Calculated properties

spinel Li$_2$ZnMn$_3$O$_8$
functional: r2SCAN+U
electrons per atom (filled shells, Zn 3d): 9.9
band centre from the valence band top (filled shells, Zn 3d): -4.39 eV
electrons per atom (filled shells, Mn 3d): 4.8
band centre from the valence band top (filled shells, Mn 3d): -3.77 eV
electrons per atom (filled shells, O 2p): 5.0
band centre from the valence band top (filled shells, O 2p): -2.77 eV